Simulation summary

Cs2RbAg3P2 (R-3m) / r2SCAN+rVV10 / effective mass of conduction electrons within the a–b plane: 0.40 m_e / electron effective mass along [001]: 1.3 m_e
Sb4Se3S3 (Pmc2_1) / r2SCAN+rVV10 / electron m* (∥ a): 0.17 m_e / m_e*[010]: 0.87 m_e / electron effective mass along [001]: 6.8 m_e
C14H30N8O4Pt (P-1) / r2SCAN+rVV10 / m_e* (5° from [1−1−1]): 0.63 m_e / electron effective mass m* along a direction tilted 24° from the reciprocal axis a*: 5.2 m_e / m_e* (17° from [01−1]): 24 m_e
Rb2Mg3Br8 (C2/m) / r2SCAN+rVV10 / electron effective mass in a direction tilted 4 degrees from the c axis: 0.39 m_e / effective mass of electrons in the plane perpendicular to that direction: 0.36 m_e